Simulation summary

TiSiC2 [R3m], ordered R3m structure with 50% unlike-atom pairs; HSE06 (remark: doubtful: it includes the strain energy of another functional's geometry); energy relative to the R3m order with 25% unlike pairs 49.26 meV/atom